Calculated properties

optB88-vdW//r²SCAN+rVV10 predicts that the reaction benzaldehyde → C7H6O* (in which the surface's O-Si bond parts) on amorphous SiO₂ with 4.1 OH/nm² (1.45 nm² supercell) (remark: r2SCAN+rVV10 missed its lab check on barriers; one patch of a glass that a learned potential made; the slab has a lower form) has an activation barrier (from the adsorbed state) of 2.13 eV and a transition-state energy (relative to the separated reactants) of 0.60 eV.

HSE06-D3(BJ)//r²SCAN+rVV10 with a CCSD(T) cluster correction gives the reaction SnCl2(g) + H* → SnHCl2* (insertion in a surface bond) at a surface Si atom on H-covered Si(001)-2×1 (2.36 nm² cell) (remark: not checked against measurements) an activation barrier (from the adsorbed state) of 1.60 eV, a transition-state energy (relative to the separated reactants) of 0.92 eV, a reverse barrier of 1.44 eV and an overall barrier (largest rise from any state to a later one) of 1.60 eV.